r2SCAN+rVV10 predicts that intermetallic Nb2Au3 (space group I4/mmm, no. 139) has a volume per atom of 17.2 Å^3/atom. r2SCAN meta-GGA gives In4Se5S (space group C2/m, no. 12) a volume per atom of 25.7 Å^3/atom. r2SCAN meta-GGA predicts that YMg2Si2 (space group P-3m1) has a volume per atom of 22.7 Å^3/atom. r2SCAN meta-GGA predicts that intermetallic Y2AgTl (space group Fm-3m, no. 225) has a volume per atom of 25.5 Å^3/atom. r2SCAN meta-GGA gives Ag16Cu8RuP7Se32 (space group P1) a volume per atom of 22.9 Å^3/atom. DFT (PBEsol) predicts that Sc4Ge2C (space group I4/mmm, no. 139) has a volume per atom of 18.5 Å^3/atom. r2SCAN meta-GGA predicts that intermetallic PdCuZn3 (space group I4mm, no. 107) has a volume per atom of 13.4 Å^3/atom. r2SCAN+U gives Ba16Sc7VMo8O48 (space group I4/mmm) a volume per atom of 13.7 Å^3/atom. r2SCAN meta-GGA gives YInSe2 (yttrium indium selenide) (space group R-3m, no. 166) a volume per atom of 28.6 Å^3/atom. r2SCAN+rVV10 gives ZrSnTe (zirconium tin telluride) (space group P4/nmm, no. 129) a volume per atom of 24.3 Å^3/atom. r2SCAN+rVV10 predicts that Bi2InS4 (bismuth indium sulfide) (space group Pbam, no. 55) has a volume per atom of 24.1 Å^3/atom. r2SCAN meta-GGA gives CuHf23N12 (copper hafnium nitride) (space group Pmm2, no. 25) a volume per atom of 15.2 Å^3/atom.